r²SCAN+rVV10 run on (001)-oriented monoclinic HfO2 after surface hydroxylation (7.6 × 10¹⁴ OH/cm² in bridging sites), C atom (in C3H8HfN; bonded to 2 H, N and C) of the adsorbed product of the step O-H* + (O)2Hf(NEtMe)2* → (O)3Hf(NEtMe)* + HNEtMe (earlier: Hf(NEtMe)4 binds at O-H and loses NEtMe as HNEtMe, then the grafted group loses NEtMe as HNEtMe to another O-H), coverage 0.95 per nm² (remark: the product may have lower forms) finished: bond length C-H = 1.10 Å, bond length C-N = 1.45 Å, bond length C-C = 1.52 Å, height above the adsorbate-free surface's top heavy atom = 3.6 Å
r²SCAN+rVV10 run on Al2O3 (amorphous, 7.2 surface OH per nm²), C atom (bonded to 3 H and O; C-O 1.44 Å) of intact adsorbed SiPh(OMe)3, coverage 0.45 per nm² (remark: one small patch, and a learned potential made the glass; the surface is metastable, as it has a lower form) finished: bond length C-H = 1.09 Å, height above the adsorbate-free surface's top heavy atom = 2.3 Å
r²SCAN+rVV10 run on (101) face of alpha-cristobalite SiO2 carrying 4.9 hydroxyls per square nanometre as single silanols, C atom (in CH5InN; bonded to 3 H and In) of the adsorbed product of the step O-InMe2* + NH3 → O-InMe(NH2)* + CH4 (earlier: InMe3 binds at O-H and loses Me as CH4), coverage 0.61 per nm² (remark: the product may have lower forms) finished: bond length C-H = 1.09 Å, bond length C-In = 2.13 Å, height above the adsorbate-free surface's top heavy atom = 2.4 Å
r²SCAN+rVV10 run on W(110) with half a monolayer of O adsorbed at three-fold hollows in a (2×1) pattern, C atom (in C2H5Zn; bonded to 2 H, C and Zn) of the adsorbed product of the step ZnEt2 → ZnEt* + Et*, coverage 0.88 per nm² (remark: the product may have lower forms) finished: bond length C-H = 1.09 Å, bond length C-C = 1.53 Å, bond length C-Zn = 1.95 Å, height above the adsorbate-free surface's top heavy atom = 3.0 Å
r²SCAN+rVV10 run on Ta2O5 (amorphous, 4.7 surface OH per nm²), C atom (in C6H16HfN2; bonded to 3 H and C; one of 2 alike) of the adsorbed product of the step O-H* + O-Hf(NEtMe)3* → (O)2Hf(NEtMe)2* + HNEtMe (earlier: Hf(NEtMe)4 binds at O-H and loses NEtMe as HNEtMe), coverage 0.79 per nm² (remark: one small patch, and a learned potential made the glass; the surface is metastable, as it has a lower form; the product may have lower forms) finished: bond length C-H = 1.09 Å, bond length C-C = 1.52 Å, height above the adsorbate-free surface's top heavy atom = 0.5 Å
r²SCAN+rVV10 run on TiN(111) covered by 2/3 ML O + 1/3 ML OH, both on the N sites that continue the bulk lattice, C atom (in C11H24HfN3, which has no bond to the surface; bonded to H, 2 C and Hf; one of 5 alike) of reacted HfCp(NMe2)3 (turned into C11H24HfN3 (with H from the slab, with no bond to the surface)), coverage 0.62 per nm² (remark: an idealized termination; other products may be lower) finished: bond length C-H = 1.08 Å, bond length C-C = 1.42 Å, bond length C-Hf = 2.48 Å, height above the adsorbate-free surface's top heavy atom = 4.0 Å